First-principles data

r2SCAN+D4 predicts that RhI3 (space group C2/m) has a net spin moment of 0.00 μ_B/atom.